Cl loss from SiCl4* to give SiCl3* and Cl* on the Si-terminated (112) facet of tetragonal-phase WSi2 already carrying 7.2 N adatoms per nm² (simulation cell of 1.24 nm² in the surface plane) was studied in optB88-vdW//rev-vdW-DF2 (remark: not checked against measurements; the surface itself rearranges), where its ΔrE for separately adsorbed species equals -1.27 eV.
germanium at the coincidence-lattice interface of ruthenium (0001) with the nitrogen-terminated (111) face of TiN (most compressed Ru site, solute density 1/1.01 nm⁻², coincidence cell 16:13, twist 13.9°, ε(TiN) = 0.3%, 0.3%) was studied in DFT (r2SCAN) (remark: not checked against measurements; an idealized interface, with no sites tried inside the TiN), where its energy change on moving the solute from a substitutional site in bulk Ru to the segregation site equals 0.05 eV.
Ga on Ge's site next to Ga on Ge's site in diamond-cubic Ge [Fd-3m] (net spin 1 μB at charge -1 and 0 μB at charge -2) was studied in hybrid DFT (HSE06) (remark: the pair isn't bound at some charges; such energies were too low in their lab check), where its vertical optical emission energy, conduction band to defect, charge -1 before capture equals 0.42 eV and its vertical valence-band-to-defect transition energy, initial charge -1 equals 0.38 eV.
Within r2SCAN+rVV10, a surface C atom (bonded to H and 3 C; 0.1 Å above the adsorbate-free surface's top heavy atom) beside reacted Hf(NMe2)4 (split into C8H23HfN4 (on C) and H (on C)) on bare diamond(100) with an (2×1) reconstruction of symmetric dimers (coverage = 0.99/nm2) (remark: other products may be lower) is found to have a bond distance R(C–H) of 1.09 Å, a length of the shortest carbon–carbon bond of 1.53 Å and a maximum C–C bond length of 1.61 Å.
Within DFT (r2SCAN), an O atom (bonded to 2 In and 1 Zn; 3.71 Å from the defect) at an O vacancy (charge 0; the missing O was bonded to 1 In and 3 Zn; nearest metals Zn at 1.9 Å, In at 2.2 Å, Zn at 2.3 Å, Zn at 2.3 Å and In at 3.3 Å) in amorphous In-Zn oxide (In:Zn = 2:1) (remark: not checked against measurements; a learned potential made the glass; includes a lasting rearrangement of the glass; with the core hole its sign may differ) is found to have an initial-state O 1s core-level binding energy shift relative to the O average in the defect-free film of -0.77 eV and a defect-induced initial-state shift in the O 1s binding energy of the same atom of -0.12 eV.
Dissolved Si in W [Pm-3n] was studied in DFT (r2SCAN) (remark: this method missed its lab check), where its equilibrium Ea for interstitial diffusion, from the ground-state site equals 5.38 eV.
Within LAK on r2SCAN geometries, an O atom (bonded to 4 Zn; to 1 In and 4 Zn without the defect; 3.77 Å from the defect) at an O vacancy holding two H (charge 0; as two H on metals; the missing O was bonded to 1 In and 3 Zn; nearest metals Zn at 1.9 Å, Zn at 2.0 Å, In at 2.1 Å, Zn at 2.7 Å and Zn at 2.9 Å) in amorphous In-Zn oxide (In:Zn = 1:2) (remark: such values missed their lab check; a learned potential made the glass) is found to have an oxygen-17 quadrupolar coupling C_Q of 2.93 MHz.
Within r2SCAN on HSE06 geometries, Al substituting for Y in cubic Y2O3 (charge +2, spin 1, on the Y site with 6 O at a mean 2.28 Å, about C2 symmetry, nucleus: Y with 6 O at 2.21 to 2.37 Å, 2.32 Å from the atom with the most spin, mean of 2 alike) (remark: the isotropic part lacks core polarization) is found to have a ⁸⁹Y isotropic hyperfine coupling constant of 2.93 MHz and an axial component b of the ⁸⁹Y hyperfine tensor (where A∥ = a + 2b) of -0.08 MHz.
An O atom (bonded to 3 In at 2.06 to 2.13 Å) in amorphous indium zinc oxide with an atomic In:Zn ratio of 5:1 (defect-free, melt-quenched sample 6) was studied in r2SCAN with semicore states (remark: such values missed their lab check; a learned potential made the glass), where its oxygen-17 quadrupolar coupling C_Q equals 3.84 MHz.
C diffusion along the Σ7 (321)[-111] symmetric tilt grain boundary in fcc Au was studied in DFT (r2SCAN) (remark: this method missed its lab check), where its C interstitial migration barrier along [-111] equals 0.67 eV and its C interstitial migration barrier along [1-45] equals 0.68 eV.
the surface reaction SiClF(a) → SiF(a) + Cl(a) on the Si termination of HfSi(210) (unit cell axes b < c < a) was studied in rev-vdW-DF2 (remark: this method missed its lab check), where its forward barrier Ea,fwd, referenced to the adsorbed reactant equals 0.18 eV.
Within BEEF-vdW on rev-vdW-DF2 geometries, an ordered monolayer of the phosphonic acid C18H39O3P (R-PO(OH)2 → RPO3* + H2, R = octadecyl) on bare Ni(111) (4.81 molecules per nm², 1 per cell) (remark: not checked against measurements) is found to have a SAM formation energy per molecule vs the unfunctionalized surface and gas-phase precursor (negative if exothermic) of -1.16 eV and a φ (uncoated substrate) of 5.28 eV.